Simulation summary

When the (11-20) surface of MgZn3S3Se (P3m1) (5.8 Å film) is calculated with r²SCAN, the ionization potential is 6.23 eV.

When the (101) Zr₄Ag surface (I4/m) (film 7.1 angstroms in thickness) is calculated with r²SCAN, the mean density of states in a window of roughly ±0.2 eV centred on EF is 1.123 states/eV per atom.

We ran r2SCAN+D3(BJ)-ATM on the (110) Cu₂ZrS₃ surface (C2/m) (film 10.9 angstroms in thickness) and found that its surface energy per unit area is 0.76 J/m².

When a slab model of the (101) surface of Lu₂BiO₂ (≈7-Å-thick layer with the outermost Lu substituted by Sc, indices in the ordered crystal's lattice basis) is calculated with r²SCAN (remark: doubtful), the work function Φ is 3.09 eV.

When the (010) surface of LaBiO2Se (P21/m) (8.1 Å film) is calculated with TASK, the ionization potential is 4.26 eV.

We ran PBEsol on the (110) surface of BaSr3Pd (Cmc21) (14.8 Å film) (remark: doubtful: the cells may differ in a second way, such as a distortion that only some of them made, so their differences needn't come from the stated change) and found that its z_max − z_min of the slab's atomic positions is 13.13 Å.

We ran r²SCAN on the (110) Ta₅Mo₄Pt surface (P4/mmm) (film 9.1 angstroms in thickness) (remark: doubtful) and found that its mean density of states in a window of roughly ±0.2 eV centred on EF is 0.664 states/eV per atom.

When CaYSe₂ (P4/mmm) is calculated with r²SCAN, the cell length a is 4.114 Å and the c is 5.824 Å.

We ran HSE12 on the (100) SrLaNiO₄ surface (I4mm) (film 3.8 angstroms in thickness) and found that its calculated Eg is 1.52 eV.

When the Au_Pd defect in Pt₅Pd₃ (R3̄m) (substitution level 1/12) is calculated with HSE06 (remark: doubtful: it includes the strain energy of another functional's geometry), the substitution energy E_sub is 0.19 eV.

When a slab model of the (110) surface of HfFeRhAl (with a thickness of about 9 Å) is calculated with HSE06, the calculated Eg is 0.00 eV.

When AgAuAl (Fmm2) is calculated with GAM (remark: doubtful: it relaxed to a cell whose proportions differ from the given one's by over 8%), the calculated Eg is 0.00 eV.